With SevenNet-l3i5+D3(BJ) (machine-learned potential), we obtain for Al$_4$S$_2$SeTe (space group No. 156) a bulk modulus K of 26 GPa.

With rev-vdW-DF2, we obtain for Br$_2$CrGaS$_2$ (space group No. 25) an enthalpy of formation of -0.85 eV/atom.

Calculations on Cu$_6$MoS$_8$Sn (space group No. 6) (under biaxial strain of +0.5% in the (001) plane) with PBEsol (remark: doubtful: the gap is so narrow that the bands may be crossed or inverted) yield a calculated electronic band gap of 0.11 eV.

With PBEsol, we obtain for CoNi3Ge2Si2 (space group Pm) (remark: doubtful: it includes the strain energy of another functional's geometry) an enthalpy of formation of -0.45 eV/atom.

Calculations on Nb$_2$Ni$_{12}$P$_7$ (space group No. 174) with PBE yield an enthalpy of formation of -0.62 eV/atom.

With PBE, we obtain for a sheet of SSeW (under an in-plane biaxial strain of -0.75%) a calculated electronic band gap of 1.81 eV.

With LDA, we obtain for BaIrO$_4$Sr (space group No. 107) a D(E) averaged from about 0.2 eV below to about 0.2 eV above E$_F$ of 0.572 states/eV per atom.

Calculations on CdHgTe$_2$ (space group No. 156) with MACE-MPA-0 (machine-learned potential) yield an enthalpy of formation of -0.34 eV/atom.

Calculations on Hg$_2$SSe (space group No. 123) with BLYP yield a D(E) averaged from about 0.2 eV below to about 0.2 eV above E$_F$ of 0.463 states/eV per atom and a mean Fermi speed of 4.681 10⁵ m/s.

With HSE06, we obtain for triclinic ordered In₀.₅Ga₀.₂₅Al₀.₂₅P (space group P1) (Cm order with 54% unlike pairs) a calculated electronic band gap of 1.93 eV. As measured, In0.5Ga0.25Al0.25P (alloy, F-43m) has a band gap of 2.25 eV (disordered alloy, at direct-indirect crossover composition).

With GFN1-xTB (tight binding), we obtain for GeSi$_9$ (space group No. 119) (+1.6% [100] uniaxial strain) a calculated electronic band gap of 0.36 eV.

With PBE+D3(BJ), we obtain for Al$_5$InN$_5$Sb (space group No. 156) (remark: doubtful) a D(E) averaged from about 0.4 eV below to about 0.4 eV above E$_F$ of 0.136 states/eV per atom.